Calculated properties

With r2SCAN, we obtain for Cd2Zn6SeSTe6 (Cm, no. 8) a directionally averaged hole effective mass (harmonic mean) of 0.246 mₑ.
Calculations on Cd4Sb2S (I4/mmm, no. 139) with r2SCAN+SOC yield a DOS near E_F (about ±0.2 eV) of 0.326 states/eV per atom.
With AM05, we obtain for Cs2Te3 (Cmc21, no. 36) (under uniaxial strain of -2% in the [100] direction) an average electron effective mass of 0.49 mₑ.
With MACE-MPA-0 (machine-learned potential), we obtain for KBa2O6Br (R-3, no. 148) (remark: doubtful) an enthalpy of formation of -1.4 eV/atom.
With OFR2, we obtain for WPtCu (I4mm, no. 107) a DOS near E_F (about ±0.2 eV) of 0.469 states/eV per atom and an average electron speed at the Fermi level of 4.643 10⁵ m/s.
Calculations on Fe5Pt4Ni (P4/mmm, no. 123) (under uniaxial strain of +1.5% in the [001] direction, other dimensions fixed) with BEEF-vdW yield a DOS near E_F (about ±0.2 eV) of 0.660 states/eV per atom, a spin polarization ratio near the Fermi energy of -46.18 % and a highest spin magnetic moment among all atomic sites of 2.878 μB.
Calculations on BiAlPAs (Pmm2, no. 25) with LDA yield a DOS near E_F (about ±0.2 eV) of 0.273 states/eV per atom.
Calculations on BaPtZnGa2 (I-4m2, no. 119) with PET-OMat-S (machine-learned potential) (remark: without LO-TO splitting) yield a top zone-centre optical mode of 185 1/cm.